{"compound": "Ba2Pd6GaAs", "space_group": "R-3m, no. 166", "method": "DFT-r2SCAN", "volume [Å³ per atom]": 21.9}
{"compound": "CaCuAs", "space_group": "P4/nmm", "method": "SCAN", "remark": "doubtful: it includes the strain energy of another functional's geometry", "energy of formation [eV per atom]": -0.82}